First-principles data

At the RPBE at r²SCAN's lattice level, silicon substituting for germanium paired with fluorine substituting for oxygen in rutile GeO2 [P42/mnm] (charge state +1, C_2v symmetry) shows a smallest bond length r(Si–O) at the defect centre of 1.711 Å and an average distance between the defect F atom and 2 neighboring Ge atoms of 2.036 Å.